Formula & Space group & Case & Method & Remark & Result \\
\hline
Al4N2PSb & #6 & under uniaxial strain of +0.5% in the [001] direction & HSE12 & - & density of states within about 0.2 eV of the Fermi level 0.091 states/eV per atom \\
Ag2ThBr6 & #162 & - & BEEF-vdW & - & elastic constant C33 16.42 GPa; elastic constant C44 2.46 GPa; Poisson's ratio (Hill average) 0.340 \\
K4ZnBiSb & R3m & - & GGA-PBEsol & - & electron effective mass 0.20 m_e \\
Mg2Pt3Si & #166 & with the lattice vectors of Mg2Ni3Si & r²SCAN & - & density of states within about 0.2 eV of the Fermi level 0.241 states/eV per atom \\
ordered Sr1.75Ca0.25N & #160 & - & r²SCAN & - & formation energy -0.71 eV/atom \\
CsK3Au2Bi2 & #6 & - & M06-HF & - & theoretical band gap 5.27 eV \\
BaSrSn & #216 & - & vdW-DF2 & without LO-TO splitting & highest zone-center phonon 92 cm-1 \\
CoNi2Ga & #123 & under uniaxial strain of -1% in the [001] direction & HSE06 & doubtful; without LO-TO splitting & highest zone-center phonon 276 cm-1 \\
LiSrCuClF5 & P1 & - & r²SCAN & - & highest zone-centre vibration of the computed cell 483.6 cm⁻¹; largest spin moment on one atom 1.158 μB; energy of mixing from LiSrCuF6 and LiSrCuCl6 in the P312 structure 5.516 meV/atom \\
SrAu2 & #227 & - & PET-MAD-S 1.6 (machine-learned potential) & - & formation energy -0.60 eV/atom \\
In2Al2N3Sb & #6 & (100) biaxial strain, ε = -1.5% & GGA-PBEsol & doubtful & energy relative to the unstrained cell 4.349 meV/atom \\
ordered Cd0.5Hg0.5Se & #160 & - & vdW-DF2 & - & volume 33.2 Å³/atom \\
Mg2BeZnSe4 & #121 & - & mBEEF & - & electron effective mass 0.23 m_e \\
ordered PtI0.5Br1.5 & #1 & (001) biaxial strain, ε = -2% & HSE06 & - & theoretical band gap 2.34 eV \\
RbCsSc2Te4 & #187 & - & rSCAN & - & theoretical band gap 1.18 eV \\
CsKRb2Mg4Sb4 & #107 & - & r²SCAN & - & theoretical smallest direct gap 1.555 eV \\